Formula; Space group; Method; Energy of formation [eV/atom]
ordered Hf1.5Ti0.5CN; P-6m2; hybrid DFT (HSE06); -1.19
AgIn3P2Se2; P-4m2; MACE-MPA-0 (machine-learned potential); -0.32
CoNi2Cu; R-3m; hybrid DFT (HSE06); 0.01
MnCoTe; F-43m; DFT (r2SCAN); -0.17